Simulation summary

Formula & Symmetry & Method & Nearest neighbours (Te–O) [Å] & Nearest neighbours (Zn–O) [Å] & Nearest neighbours (Zn–Cl) [Å] & Nearest neighbours (Ba–O) [Å] & Nearest neighbours (Ba–Cl) [Å] \\
\hline
BaZn(TeO$_3$)Cl$_2$ & Pnma & DFT (r2SCAN) & 1.83 & 1.91 & 2.23 & 2.60 & 3.19 \\